DFT results

r2SCAN+rVV10 gives the reaction F* + H* → HF(g) (recombinative desorption) at the two atoms of one dimer (Ge-F and Ge-H) on H-terminated Si(001)-(2×1) except at the reaction site (surface cell area 2.36 nm²) (remark: not checked against measurements) a reaction energy including product desorption of 1.89 eV, a pre-desorption reaction energy (to adsorbed products) of 1.56 eV and a product desorption energy of 0.33 eV.

RPBE//rev-vdW-DF2 predicts that the reaction MoCpN(CO)* → MoCpN* + CO* on Mo(110) (remark: this method puts whole depositions too far uphill) has a reaction energy relative to isolated adsorbed species, without coadsorbate interactions of 0.97 eV.